First-principles data

When a surface N atom (bonded to H and Si, and to Hf of the adsorbate; accepting an H bond from N; 0.1 Å above the adsorbate-free surface's top heavy atom) beside the adsorbed product of the step N-Hf(NH2)2(NEtMe)* + NH3 → N-Hf(NH2)3* + HNEtMe (earlier: Hf(NEtMe)4 binds at N-H and loses NEtMe as HNEtMe, then NH3 replaces the grafted group's NEtMe with NH2, releasing HNEtMe (twice)) on β-Si3N4(0001) with 6.0 NH2 and 6.0 NH per nm² (coverage 0.67 per nm²) is calculated with r2SCAN on r2SCAN+rVV10 geometries (remark: the product may have lower forms), the net Bader charge of the nitrogen atom in the ground state is -1.81 e and the N Bader charge (core-hole state, incl. hole charge) is -1.48 e.